r2SCAN meta-GGA gives the calcium magnesium nickel arsenide Ca<sub>2</sub>Mg<sub>2</sub>NiAs<sub>3</sub> in P6<sub>3</sub>/mmc, No. 194 a m(Ni) of 0.38 Bohr magnetons.

r2SCAN meta-GGA gives the yttrium iron carbide Y<sub>2</sub>Fe<sub>5</sub>C<sub>4</sub> in Fmmm, No. 69 a m(Y) of -0.14 Bohr magnetons.